HSE06 run on TiTaNbRu₃ (space group P4mm, No. 99), (110) surface, 6.5-Å-thick slab (remark: doubtful: it includes the strain energy of another functional's geometry) finished: specific surface energy = 2.6 J/m²
PBEsol run on Sc₂Pd₂Sn (space group R3̄m, No. 166), (0001) surface, 9.8-Å-thick slab finished: specific surface energy = 1.4 J/m²
HSE06 run on MgPb2S3 (space group P-3m1), (10-10) surface, 13.8 Å film finished: specific surface energy = 0.4 J/m²
r2SCAN+SOC run on MoPt₃ (space group Pmmm, No. 47), (110) surface, 4.5-Å-thick slab (remark: doubtful: it includes the strain energy of another functional's geometry) finished: specific surface energy = 1.8 J/m²
PBEsol run on WMoCrC₃ (space group P3m1, No. 156), (112̄0) surface, 7.1-Å-thick slab finished: specific surface energy = 3.8 J/m²
r2SCAN run on BaTa₂O₆ (space group C2/m, No. 12), (110) surface, 14.3-Å-thick slab finished: specific surface energy = 0.7 J/m²
MS-B86bl run on PtTe5 (space group Cmmm), (100) surface, 6.2 Å film (remark: doubtful: it includes the strain energy of another functional's geometry) finished: specific surface energy = 0.5 J/m²
HSE06 run on KSrBi (space group P6₃/mmc, No. 194), (101̄0) surface, 20.4-Å-thick slab (remark: doubtful: it includes the strain energy of another functional's geometry) finished: specific surface energy = 0.8 J/m²
r2SCAN+D3(BJ)-ATM run on CdZn₂S₃ (space group P31m, No. 157), (101̄0) surface, 5.8-Å-thick slab finished: specific surface energy = 0.6 J/m²
r2SCAN run on Hf5VRu4 (space group P4/mmm), (110) surface, 6.8 Å film (remark: doubtful) finished: specific surface energy = 2.3 J/m²
r2SCAN+D3(BJ)-ATM run on CsClF₂ (space group Pnnm, No. 58), (010) surface, 7.6-Å-thick slab finished: specific surface energy = 0.1 J/m²
r2SCAN run on PdNiIn₃ (space group P3̄m1, No. 164), (101̄0) surface, 15.4-Å-thick slab finished: specific surface energy = 1.3 J/m²
PBEsol run on UNi2P2 (space group I4/mmm), (100) surface, 3.7 Å film finished: specific surface energy = 1.9 J/m²
TM run on Ti₃VC₂Sb₂ (space group P3m1, No. 156), (112̄0) surface, 8.0-Å-thick slab (remark: doubtful: it includes the strain energy of another functional's geometry) finished: specific surface energy = 2.1 J/m²
PBEsol run on YPdAuIn (space group F4̄3m, No. 216), (110) surface, 4.8-Å-thick slab finished: specific surface energy = 1.1 J/m²
r2SCAN run on ZrCo₂P₂ (space group I4/mmm, No. 139), (100) surface, 7.3-Å-thick slab (remark: doubtful: it includes the strain energy of another functional's geometry) finished: specific surface energy = 2.1 J/m²